First-principles data

Cu2CdSiTe2S2 (space group C2) was studied in HSE06 with spin-orbit coupling, where its difference between the direct and fundamental band gaps (HSE06+SOC) equals 0.00 eV and its SOC-induced band gap narrowing (HSE06) equals 0.07 eV. rock-salt PbSe (space group Fm-3m) was studied in HSE06 with spin-orbit coupling, where its difference between the direct and fundamental band gaps (HSE06+SOC) equals 0.00 eV and its SOC-induced band gap narrowing (HSE06) equals 0.57 eV. SnO (space group Cmcm) was studied in HSE06 with spin-orbit coupling, where its difference between the direct and fundamental band gaps (HSE06+SOC) equals 0.24 eV and its SOC-induced band gap narrowing (HSE06) equals 0.01 eV. AgInGeSe4 (space group I-4) was studied in HSE06 with spin-orbit coupling, where its difference between the direct and fundamental band gaps (HSE06+SOC) equals 0.00 eV and its SOC-induced band gap narrowing (HSE06) equals 0.12 eV.